compound, case, theory, remark, result
non-crystalline SiO2 with an areal fluorine density of 4.1 atoms nm⁻², "reaction F* + SiMe3(NMe2) → NMe2* + SiMe3F (SiMe3(NMe2) = (dimethylamino)trimethylsilane), 1.45 nm² supercell", r2SCAN+rVV10, this method missed its lab check on barriers; one patch of a glass that a learned potential made; the slab has a lower form, activation barrier (from the adsorbed state) 1.10 eV; transition-state energy (relative to the separated reactants) 0.44 eV
dimerized Si(100)-(2×1) surface saturated with one H atom per dimer atom, "reaction Si-H* + RuCpEt(CO)2 → Si-Ru(C5H5)(CO)2* + C2H6 (RuCpEt(CO)2 = dicarbonyl(cyclopentadienyl)(ethyl)ruthenium), 1.18 nm² supercell", HSE06-D3(BJ)//r2SCAN+rVV10, r2SCAN+rVV10 missed its lab check on barriers; a lower path may exist, activation barrier (from the adsorbed state) 1.99 eV; transition-state energy (relative to the separated reactants) 1.36 eV
"clean Si(001)-2×1, with its top three layers of Ge", "reaction SiH3CH3(g) → SiH2CH3* + H* (dissociative adsorption) at the two atoms of one dimer (bare Ge and bare Ge), 2.36 nm² cell", RPBE//r2SCAN+rVV10, r2SCAN+rVV10 missed its lab check on barriers, activation barrier (from the adsorbed state) 0.77 eV; transition-state energy (relative to the separated reactants) 0.85 eV; reverse barrier 1.58 eV; overall barrier (largest rise from any state to a later one) 0.85 eV
a-Si3N4 with an areal density of 4.3 per nm² for NH2 and 4.3 per nm² for NH, "reaction N-H* + Ge2H6 → N-GeH2(GeH3)* + H2, 1.16 nm² supercell", rev-vdW-DF2//r2SCAN+rVV10, r2SCAN+rVV10 missed its lab check on barriers; its edge-sharing tetrahedra may be unusually reactive; one patch of a glass that a learned potential made; the slab has a lower form, activation barrier (from the adsorbed state) 1.78 eV; transition-state energy (relative to the separated reactants) 1.36 eV
bare (0001) surface of α-Al2O3, "reaction SiMe2(NMe2)2 → SiMe2(NMe2)* + NMe2* (dissociative adsorption), 1.37 nm² surface cell", ωB97M-V//r2SCAN+rVV10, r2SCAN+rVV10 missed its lab check on barriers, activation barrier (from the adsorbed state) 0.47 eV; transition-state energy (relative to the separated reactants) -2.13 eV; reverse barrier 0.61 eV
"hydroxylated monoclinic-phase HfO2 (-111), OH site density 2.3 per nm² terminal plus 2.3 per nm² bridging", "reaction O-Hf(NEtMe)3* → O-Hf(NEtMe)(NMeCHMe)* + HNEtMe (hydrogen transfer between ligands; following O-H* + Hf(NEtMe)4 → O-Hf(NEtMe)3* + HNEtMe; the grafted Hf is bonded to two O of the surface), 1.31 nm² surface cell", r2SCAN+rVV10, not checked against measurements, "activation barrier (from the start of the path) 1.59 eV; reverse barrier (from the adsorbed products) 0.43 eV; overall barrier (largest rise from any state to a later one, desorption included) 2.36 eV"